Computed values

Q: What does ωB97X-D3(BJ) give for gaseous MoCpH(CO)2⁺ (doublet, cation of: dicarbonyl(cyclopentadienyl)hydridomolybdenum)?
A: The Hirshfeld spin population on the lone H on the central Mo is 0.01 and the Hirshfeld spin population on each carbonyl ligand is 0.05.